Simulation summary

(0001) face of beta-Si$_3$N$_4$ bearing 6.0 NH$_2$ and 6.0 NH species per square nanometre, Ru atom (in C7H9Ru; bonded to 5 C, and to 2 N of the surface) of the adsorbed product of the step N-H* + Ru(EtCp)2 → N-Ru(EtCp)* + EtCpH, adsorbate coverage of 0.67 per nm²
functional: r²SCAN ΔSCF on r²SCAN+rVV10 geometries
remark: not checked against measurements; the product may have lower forms; less sure for a transition metal in a compound
core-level Ru 3d5/2 binding-energy shift (relative to Ru bonded to 10 C in gaseous Ru(EtCp)2): -1.25 eV
initial-state part of the Ru 3d5/2 shift (relative to Ru bonded to 10 C in gaseous Ru(EtCp)2): -0.40 eV
final-state (screening) part of the Ru 3d5/2 shift (relative to Ru bonded to 10 C in gaseous Ru(EtCp)2): -0.85 eV

gaseous Mo(CO)2(CNMe), name: dicarbonyl(methyl isocyanide)molybdenum
functional: ωB97M-V//ωB97X-D3(BJ)
multiplicity of the electronic ground state: 1

adsorbed Mo(CO) on Mo(110)
functional: rev-vdW-DF2
remark: this method missed its lab check
ΔE$_f$ [Mo(s), CH$_4$(g), H$_2$O(g), H$_2$(g) reference]: 1.69 eV

the reactant complex of the gas-phase insertion MoF5 + SiCl2 → Mo(SiCl2F)F4, doublet
functional: ωB97M-V//ωB97X-D3(BJ)
remark: not checked against measurements
enthalpy at 298 K with respect to the infinitely separated reactants: -94.0 kJ mol⁻¹

In-Ga-Zn oxide (amorphous, 1:1:4 metal atomic ratio), O atom (bonded to 1 Ga and 3 Zn; 3.66 Å from the defect) at an O vacancy (charge +2; the missing O was bonded to 1 In, 1 Ga and 2 Zn; nearest metals Ga at 2.0 Å, Zn at 2.1 Å, Zn at 2.6 Å, In at 2.7 Å and Zn at 3.2 Å)
functional: HSE06 on r²SCAN geometries
remark: such values missed their lab check; a learned potential made the glass; includes a lasting rearrangement of the glass
nuclear quadrupole coupling constant C_Q of ¹⁷O: 2.15 MHz

the hcp Ti(0001) / fcc Al(111) junction, listed from the bottom up, strained by up to 2%, close-packed rows parallel
functional: PBEsol + Landauer transport
remark: the same calculation in r2SCAN missed its lab check; an idealized interface
AR: 3.23 fΩ m²
mean electron reflectivity seen from the lower Ti: 68.6 %
average electron reflection coefficient, incident from the top Al: 83.4 %
Landauer conductance per unit cross-sectional area: 0.2355 ×10¹⁵ S/m²

H_O (one H on an O site) in amorphous In-Ga-Zn oxide with In:Ga:Zn = 3:1:2, In–H–In bridge in charge state +1, bonds of 1.78 and 2.29 Å, min. H···O separation 2.52 Å
functional: r2SCAN
remark: a learned potential made the glass; this method's wavenumbers just missed their lab check
highest-frequency H vibrational mode (harmonic): 1636 cm⁻¹
Bader charge of the hydrogen atom: -0.43 e

the aqueous conversion of [MoO2(H3SiO4)(OH)(H2O)2] (distorted octahedral, singlet, ligand bound by 1 O, protonated at O ×3) to [MoO2(H3SiO4)(OH)(H2O)] (trigonal bipyramidal, singlet, ligand bound by 1 O, protonated at O ×3), balanced by liquid water; ligand, in any protonation state: silicate
functional: LC-ωPBE-D3(BJ)/SMD//B3LYP-D4 with no outer waters
remark: not checked against measurements
Gibbs energy change under standard-state conditions at 25 °C: -7.5 kJ mol⁻¹